First-principles data

PBE predicts that HfSiC2 (space group P63mc) has a computed largest eigenvalue gap in the neighborhood of the Fermi level of 1.039 eV and a computed energy gap between occupied and unoccupied states of 1.039 eV.

PBE gives the (1 0 0) facet of HfO4Sn (space group No. 65) (film thickness 6.8 Å) an IP of 7.63 eV.

optB88-vdW predicts that the (11-20) facet of BiSeTeTl (space group No. 160) (film thickness 6.6 Å) has an electron affinity χ of 4.21 eV.

PBEsol predicts that the (100) surface of Ti2Mo3 (space group C2/m) (12.7 Å film) has a surface energy σ of 2.52 J/m2.

PBEsol predicts that the (11-20) facet of AlAsGaSb (space group No. 156) (film thickness 8.4 Å) has an electron affinity χ of 4.06 eV.

LDA predicts that an ultrathin sheet of GaInSe2 (space group No. 156) (number of layers: 1) (remark: doubtful) has an IP of 6.01 eV.

r2SCAN predicts that the (0 1 0) facet of NbP2Ta (space group No. 44) (film thickness 8.4 Å) has a surface energy σ of 2.89 J/m2.

PBEsol predicts that Co4Fe5Pd (space group No. 123) has an E_f of -0.01 eV/atom.